Simulation summary

* AlIn3SbAs3 (Pm): DFT-PBEsol enthalpy of formation -0.17 eV per atom
* AuB2Ti2 (Cmmm, No. 65): PET-OMAD-S (machine-learned potential) bulk modulus 187 GPa